| formula | symmetry | functional | elastic constant C11 [GPa] | elastic constant C12 [GPa] | elastic constant C13 [GPa] | elastic constant C33 [GPa] | elastic constant C44 [GPa] |
|---|---|---|---|---|---|---|---|
| Co6MoTi | P-6m2 | EAM (force field) | 159.9 | 211.5 | 96.97 | 278.1 | 41.64 |
| CuSnO3 | R-3 | SevenNet-0 (machine-learned potential) | 207.2 | 196.8 | 114.2 | 180.7 | -78.05 |